Computed values

Calculations on Cs4UBr7 (space group C2/m) with r2SCAN+U yield a modulus of the U atomic spin moment with SO coupling of 2.66 μ_B and a net spin magnetisation including spin-orbit coupling of 2.90 μB per formula unit.

Calculations on Tl2UCl6 (space group P21/c, #14) with r2SCAN+U yield a modulus of the U atomic spin moment with SO coupling of 1.77 μ_B and a net spin magnetisation including spin-orbit coupling of 1.90 μB per formula unit.

Calculations on FrFe2Te3 (space group Cmcm, #63) with r2SCAN+rVV10 yield a modulus of the Fe atomic spin moment with SO coupling of 3.21 μ_B.

With r2SCAN, we obtain for Ta3Mo2Cr (space group Cmmm, #65) a modulus of the Cr atomic spin moment with SO coupling of 1.64 μ_B.